crystal & symmetry & case & functional & result \\
\hline
B20 RuGe & P213 & neutral Ru vacancy, Ru-rich & DFT-r2SCAN & unrelaxed formation energy 1.24 eV; change of net moment 0.0 μB \\
MgGeAs2 & I-42d & Mg vacancy, in the growth that favours it most & r2SCAN with HSE06 band edges & formation energy with Fermi level at valence band top (charge +2) 1.97 eV; formation energy with Fermi level at valence band top (charge +1) 2.14 eV; formation energy with Fermi level at valence band top (charge -1) 2.70 eV; formation energy with Fermi level at valence band top (charge -2) 3.08 eV \\